HSE06 run on zinc-blende GeSi, Pt_Ge finished: dNN(Pt–Si) at q = +1 = 2.35 angstrom, distance of the Pt atom from the lattice site, charge +1 = 0.07 angstrom, dNN(Pt–Si) at q = 0 = 2.31 angstrom, distance of the Pt atom from the lattice site, charge 0 = 0.22 angstrom, dNN(Pt–Si) at q = -1 = 2.30 angstrom, distance of the Pt atom from the lattice site, charge -1 = 0.19 angstrom